Computed values

PBEsol ΔSCF on r2SCAN+rVV10 geometries gives a C atom (bonded to H and 2 C) of intact adsorbed acetylacetone (enol) on dried amorphous SiO2 substrate with exposed, strained silicon sites and 1.4 × 10¹⁴ free OH groups per cm² (adsorbate coverage of 0.69 per nm²) (remark: not checked against measurements; one small patch, and a learned potential made the glass; the surface is metastable, as it has a lower form; at best metastable, as a reacted form is lower) a ΔBE(C 1s) vs. C bonded to H and 2 C in Hacac(g) of 0.88 eV.